Simulation summary

| Crystal | Symmetry | Case | expt. | Theory | Remark | Effective mass of electrons [mₑ] |
|---|---|---|---|---|---|---|
| B₄SbAsP₂ | Pm | +4.5% shear strain between [010] and [001] | - | GLLB-SC | - | 0.32 |
| C₆H₄BBrO₂ | C2/c | -2.25% biaxial strain in the (001) plane, other dimensions held | - | r²SCAN+D3(BJ) | - | 1.41 |
| C4H9NO4Se | Pc | - | - | HISS | doubtful | 2.11 |
| C₂N₂ (cyanogen) | Pbca | at 1 GPa | - | DFT-LDA | - | 2.20 |
| C₁₀H₁₅N₃S₈ | P1 | - | - | vdW-DF2 | - | 3.17 |
| Li₄Nb₄SO₇ | Cm | +2.25% biaxial strain in the (001) plane | - | GGA-PBEsol | doubtful | 2.85 |
| C₅H₄Br₂OS₂ | C2/c | - | - | vdW-DF-cx | - | 2.24 |
| Ca₂CdZnO₂S₂ | P3m1 | - | - | r²SCAN+rVV10 | - | 0.33 |
| indium gallium nitride (InGa₃N₄) | R3m | +3% shear strain between [0001] and [1-100] | - | GGA-PBEsol | - | 0.09 |
| BaAl2SnO6 | R-3 | on the lattice of BaAl2PbO6 | - | HSE | - | 0.43 |
| cesium iridium sulfide (CsIrS₂) | R3m | - | - | HSE | - | 0.45 |
| zinc blende cadmium sulfide | - | +2.25% shear strain between [110] and [001] | unstrained CdS (P63mc): electron mass 0.2 m_e (at Γ) | GGA-PBEsol | - | 0.11 |
| CF₄ (carbon tetrafluoride) | C2/c | - | - | r²SCAN+D3(BJ) | - | 0.67 |
| B8 barium oxide | - | -1% biaxial strain in the (10-10) plane | unstrained BaO (phase not stated): electron mass 0.86 m_e (500 to 700 K, polaron, Hall mobility) | HLE16 | doubtful | 0.69 |
| sodium lead zinc sulfide (Na₂PbZn₂S₄) | C2/m | - | - | GGA-PBEsol | - | 0.71 |
| calcium mercury oxide (Ca₂HgO₃) | P-3m1 | - | - | mBEEF | - | 0.44 |
| rubidium gallium hafnium oxide (RbGaHf₂O₆) | P4/mmm | +4.5% biaxial strain in the (110) plane, other dimensions held | - | r²SCAN | - | 0.47 |
| cesium tantalum vanadium nitride (Cs₄TaV₃N₈) | P-4m2 | - | - | OFR2 | - | 0.30 |
| Fr₄Mg₂TeSe₃ | Cm | - | - | MS2 | - | 0.24 |
| stillwellite-type lead borophosphate | - | - | - | DFT-LDA | - | 0.81 |
| Sr10N4SeS3 | P1 | - | - | r²SCAN | - | 0.31 |
| LiCu7O4 | C2/m | - | - | vdW-DF-cx | - | 1.96 |
| C₄H₆Cl₁₀Si₄ | P-1 | at 2 GPa | - | rVV10 | - | 0.91 |
| KMg₄PAs₂ | P4/mmm | at 3 GPa | - | TASK | - | 0.34 |
| Ga2BP2As | I-4m2 | - | - | MS2 | - | 0.36 |
| magnesium silver aluminum selenide (MgAgAlSe₃) | Cm | -1% uniaxial strain along [010] | - | r²SCAN | - | 0.19 |
| lead cadmium sulfide (Pb₂CdS₃) | Immm | - | - | GGA-PBEsol | doubtful | 0.19 |
| lead tin titanium oxide (Pb₂SnTi₃O₉) | P4/mmm | at 6 GPa | - | GGA-PBEsol | doubtful | 0.60 |
| BaHfSb₂O₈ | C2/m | +1.5% biaxial strain in the (001) plane | - | LMBJ | doubtful | 0.68 |
| cinnabar-type mercuric oxide | - | +1.5% biaxial strain in the (10-10) plane | - | HSE06+D3 | - | 1.15 |
| BeMg₃S₂Se₂ | R3m | -0.75% biaxial strain in the (10-10) plane | - | HSE | - | 0.26 |
| C₂₀H₁₇N₃O₃ | P1 | - | - | mTASK | doubtful | 7.72 |